Calculated properties

## bare Si0.5Ge0.5(100), with buckled dimers (p(2×2)), Cl atom (bonded to Si of the surface; one of 2 alike) of reacted Cl2 (split into 2 × Cl (on Si)), coverage 0.82 per nm²
HSE06 ΔSCF on r²SCAN+rVV10 geometries results
remark: one random arrangement of the alloy; other products may be lower
Cl 2p3/2 core-level binding energy (CLBE, from the surface's pre-adsorption vacuum level, aligned to one measured peak): 203.53 eV

## pristine Pt(111), Cl atom (bonded to 3 Pt of the surface) of reacted HCl (split into Cl (on Pt) and H (on Pt)), surface coverage 0.94 nm⁻²
PBEsol ΔSCF on r²SCAN+rVV10 geometries results
remark: other products may be lower
Cl 2p3/2 core-level binding energy (CLBE, Fermi-level reference, aligned to one measured peak): 198.60 eV